First-principles data

Q: What does HISS give for an O vacancy with 2 Al in place of Zr and Hf beside it near the interface of orthorhombic Hf0.5Zr0.5O2(100) on amorphous SiO2 (in o-Hf₀.₅Zr₀.₅O₂, 0.7 Å away from interface 1) (remark: one site in one model; one charge is only metastable; the same calculation in HSE06 missed its lab check)?
A: The E(0/-1) − E_v, orthorhombic Hf₀.₅Zr₀.₅O₂ is 6.76 eV.